{"compound": "Ga vacancy near the interface of amorphous Al2O3 on amorphous InGa3Zn2O8", "system": "distance from interface 1 into the amorphous InGa3Zn2O8: 2.2 Å", "method": "DFT (r2SCAN)", "remark": "one site in one model; the glass itself may hold the carrier; the defect moves or rebonds away from this site; includes a wider rearrangement of the stack; the same calculation in HSE06 missed its lab check", "E_t − E_v (-1/-3), a-InGa3Zn2O8 [eV]": 0.76}